First-principles data

HSE06 run on scheelite-type BaWO4 (I41/a), +2% biaxial strain in the (100) plane finished: lattice constant c = 12.97 Å, mass per unit volume = 6.162 g/cm³, average distance from each atom to its closest neighbor = 1.949 Å, shortest bond length from O to its first coordination sphere = 1.783 Å, longest center-to-vertex distance in the O coordination polyhedron = 1.786 Å, strain perpendicular to the (100) plane = -2.034 %; vs experimental value: unstrained BaWO4 (tetragonal, I41/a): a = 5.64, c = 12.7 Å, density = 6.4 g/cm³
PET-OMat-S (machine-learned potential) run on tetragonal Ir2CoNiAl4 (P4mm) finished: isotropic shear modulus μ (Hill approximation) = 101.9 GPa, Hill Young's modulus EH = 260.1 GPa, elastic constant C11 = 305.8 GPa, elastic constant C12 = 133.2 GPa, elastic constant C13 = 146.6 GPa, elastic constant C33 = 279.8 GPa